Crystal & Symmetry & Case & Theory & Remark & Result & lab value \\
\hline
cubic TiAl₃ & - & - & GGA-PBE & - & electronic density of states near the Fermi level (within about 0.2 eV) 0.580 states/eV per atom; average Fermi velocity 5.123 10⁵ m/s & - \\
Sr₂CuO₃ & Immm, orthorhombic & +1.5% uniaxial strain along [010], other dimensions held & GGA-PBE & - & electronic density of states near the Fermi level (within about 0.2 eV) 0.122 states/eV per atom; E_strained − E_unstrained 1.567 meV/atom & - \\
NiMo & P2/m, monoclinic & - & GGA-PBEsol & - & electronic density of states near the Fermi level (within about 0.2 eV) 0.852 states/eV per atom & - \\
WN & P6₃mc, hexagonal & +3% biaxial strain in the (0001) plane, other dimensions held & DFT-LDA & - & electronic density of states near the Fermi level (within about 0.2 eV) 0.781 states/eV per atom; average Fermi velocity 3.491 10⁵ m/s & - \\
Sr2Ti2Sb2OF2 & I4/mmm & - & rev-vdW-DF2+U & - & electronic density of states near the Fermi level (within about 0.2 eV) 0.380 states/eV per atom & - \\
PtNi3Al4 & Cmmm & +1.5% shear strain between [001] and [010] & rev-vdW-DF2 & - & electronic density of states near the Fermi level (within about 0.2 eV) 0.370 states/eV per atom & - \\
TiCoNiSi₆ & P3m1, trigonal & - & GGA-PBEsol & - & electronic density of states near the Fermi level (within about 0.2 eV) 0.253 states/eV per atom & - \\
In₂Al₂PSb₃ & R3m, rhombohedral & - & GGA-PBE & - & electronic density of states near the Fermi level (within about 0.2 eV) 0.059 states/eV per atom & - \\
Fe2SeTe & P4mm & -3.6% biaxial strain in the (001) plane & DFT-LDA & - & electronic density of states near the Fermi level (within about 0.2 eV) 0.824 states/eV per atom; average Fermi velocity 2.488 10⁵ m/s; spin polarisation in the vicinity of the Fermi level -14.91 %; maximum local spin moment 1.734 μ_B; E_strained − E_unstrained 28.88 meV/atom; average in-plane stress (tensile positive) -7.364 GPa & - \\
Ir₂GaSb & P6̄m2, hexagonal & - & GGA-PBEsol & - & electronic density of states near the Fermi level (within about 0.2 eV) 0.401 states/eV per atom; average Fermi velocity 7.256 10⁵ m/s & - \\
Pt2Si & I4/mmm & +2.4% biaxial strain in the (110) plane & r²SCAN & - & electronic density of states near the Fermi level (within about 0.2 eV) 0.239 states/eV per atom; average Fermi velocity 11.18 10⁵ m/s; E_strained − E_unstrained 24.23 meV/atom; average in-plane stress (tensile positive) 10.02 GPa & - \\
Mg₂CdZnSe₄ & P4/mmm, tetragonal & -0.75% biaxial strain in the (110) plane & GGA-PBEsol & doubtful & electronic density of states near the Fermi level (within about 0.2 eV) 0.113 states/eV per atom & - \\
NiAl₂ & I4/mmm, tetragonal & - & GGA-PBEsol & - & electronic density of states near the Fermi level (within about 0.2 eV) 0.268 states/eV per atom; average Fermi velocity 7.866 10⁵ m/s & - \\
Ti2W5 & Fmmm & -0.75% uniaxial strain along [001] & GGA-PBEsol & - & electronic density of states near the Fermi level (within about 0.2 eV) 0.881 states/eV per atom; E_strained − E_unstrained 0.792 meV/atom; uniaxial stress (tension positive) -2.017 GPa & - \\
TaNbCN & P3m1 & +1% biaxial strain in the (0001) plane & GGA-PBEsol & - & electronic density of states near the Fermi level (within about 0.2 eV) 0.429 states/eV per atom; average Fermi velocity 4.554 10⁵ m/s & - \\
ReSb₄ & P1̄, triclinic & -1% biaxial strain in the (100) plane & GGA-PBE & - & electronic density of states near the Fermi level (within about 0.2 eV) 0.348 states/eV per atom & - \\
SnTiS₄ & P4̄m2, tetragonal & - & GGA-PBEsol & - & electronic density of states near the Fermi level (within about 0.2 eV) 0.100 states/eV per atom & - \\
Ti2VS2Se4 & P3m1 & - & rev-vdW-DF2 & - & electronic density of states near the Fermi level (within about 0.2 eV) 0.368 states/eV per atom; spin polarisation in the vicinity of the Fermi level 19.87 %; maximum local spin moment 1.015 μ_B & - \\
PbSiAs2 & R3m & - & DFT-LDA & - & electronic density of states near the Fermi level (within about 0.2 eV) 0.076 states/eV per atom & - \\
CdSnP2 & P3m1 & - & revTPSS & - & electronic density of states near the Fermi level (within about 0.2 eV) 0.135 states/eV per atom & - \\
SiC & P6₃/mmc, hexagonal & -1% uniaxial strain along [11-20] & GGA-PBE & - & electronic density of states near the Fermi level (within about 0.2 eV) 0.117 states/eV per atom; E_strained − E_unstrained 1.492 meV/atom; uniaxial stress (tension positive) -5.518 GPa & - \\
VSSe & - & 2D sheet & GGA-PBEsol & - & electronic density of states near the Fermi level (within about 0.2 eV) 0.663 states/eV per atom; spin polarisation in the vicinity of the Fermi level -6.74 %; maximum local spin moment 0.457 μ_B & - \\
Ag₅CuSn₂ & Pmm2, orthorhombic & -1.5% uniaxial strain along [100] & GGA-PBE & - & electronic density of states near the Fermi level (within about 0.2 eV) 0.275 states/eV per atom & - \\
simple cubic Sn & - & - & WC & - & electronic density of states near the Fermi level (within about 0.2 eV) 0.554 states/eV per atom; average Fermi velocity 13.37 10⁵ m/s & - \\
HfMoN & P3m1 & on the lattice of HfMoC & r²SCAN & - & electronic density of states near the Fermi level (within about 0.2 eV) 0.338 states/eV per atom; average Fermi velocity 5.781 10⁵ m/s & - \\
NiAl₃ & Imm2, orthorhombic & on the lattice of TiAl3 & BLYP & - & electronic density of states near the Fermi level (within about 0.2 eV) 0.537 states/eV per atom; average Fermi velocity 7.385 10⁵ m/s & - \\
CdSn₂CuO₄ & P4mm, tetragonal & at 2 GPa & optB88-vdW & doubtful & electronic density of states near the Fermi level (within about 0.2 eV) 0.207 states/eV per atom & - \\
Pd & Fm3̄m, cubic & - & GGA-PBE & - & electronic density of states near the Fermi level (within about 0.2 eV) 2.241 states/eV per atom; average Fermi velocity 2.799 10⁵ m/s; Voigt–Reuss–Hill shear modulus 43.11 GPa; Young's modulus E in the Hill approximation 119.3 GPa; single-crystal elastic constant C11 202.5 GPa; single-crystal elastic constant C12 154.3 GPa & shear modulus = 43 GPa (polycrystal, coarse-grained, fully dense), Young's modulus = 113 GPa (polycrystal, 291 K, cast, static or longitudinal vibrations), C11 = 227 GPa (fcc, 300 K), C12 = 176 GPa (cubic, single crystal, 298 K, adiabatic) \\
InPN₂ & P3m1, trigonal & - & GGA-PBEsol & - & electronic density of states near the Fermi level (within about 0.2 eV) 0.231 states/eV per atom; average Fermi velocity 4.842 10⁵ m/s & - \\
CoPt₂NiGe₄ & Pm, monoclinic & - & MS2 & - & electronic density of states near the Fermi level (within about 0.2 eV) 0.365 states/eV per atom & - \\
CuAl2 & I4/mmm & on the lattice of RuAl2 & GGA-PBE & - & electronic density of states near the Fermi level (within about 0.2 eV) 0.416 states/eV per atom; average Fermi velocity 10.02 10⁵ m/s & - \\
TiO & P6̄2m, hexagonal & - & r²SCAN & doubtful & electronic density of states near the Fermi level (within about 0.2 eV) 0.098 states/eV per atom & - \\